First-principles data

Within r²SCAN, tetragonal MgSc₂SiN₄ [#121] is found to have a volume of 13 Å³ per atom. hexagonal AgZr₆Sn [#187] was studied in GGA-PBEsol, where its volume equals 21 Å³ per atom. monoclinic AgIn₂NiBiSb [#5] (at a pressure of 4 GPa) was studied in GGA-PBEsol, where its volume equals 20 Å³ per atom. trigonal Ga₃P₂As [#156] (under biaxial strain of -3% in the (0001) plane) was studied in GFN1-xTB (tight binding), where its volume equals 22 Å³ per atom. orthorhombic PdSbAs [#31] (under biaxial strain of +1.6% in the (001) plane) was studied in SevenNet-0 (machine-learned potential) (remark: doubtful: it relaxed to a cell whose proportions differ from the given one's by over 8%), where its volume equals 22 Å³ per atom. Within vdW-DF, tetragonal AuBiF₄ [#141] is found to have a volume of 17 Å³ per atom. Within HSE, rhombohedral In₂BiS [#166] (remark: doubtful: it relaxed to a cell whose proportions differ from the given one's by over 8%) is found to have a volume of 26 Å³ per atom. monoclinic La₃YIn₂Se₃S₃ [#8] was studied in HSE, where its volume equals 27 Å³ per atom. Sc2HfO2 [Immm] was studied in MACE-MPA-0 (machine-learned potential), where its volume equals 14 Å³ per atom. Nb3Ag2 [I4/mmm] was studied in HSE, where its volume equals 18 Å³ per atom. cubic LiPbSb [#216] was studied in GGA-PBEsol, where its volume equals 31 Å³ per atom. orthorhombic ScIn₂AlN₄ [#38] (at a pressure of 15 GPa) was studied in PET-OMat-S (machine-learned potential), where its volume equals 13 Å³ per atom. Within PET-OMat-S (machine-learned potential), cubic NbV₂ [#227] is found to have a volume of 15 Å³ per atom. Within MACE-MPA-0 (machine-learned potential), cubic HfRuIrAl [#216] (under uniaxial strain of +1% in the [111] direction) is found to have a volume of 16 Å³ per atom. Within rev-vdW-DF2, rhombohedral AlTe (aluminium monotelluride) [#166] (under biaxial strain of +1.5% in the (0001) plane) is found to have a volume of 32 Å³ per atom. Within r²SCAN, cubic Pb₂CdTeO₆ [#225] is found to have a volume of 14 Å³ per atom.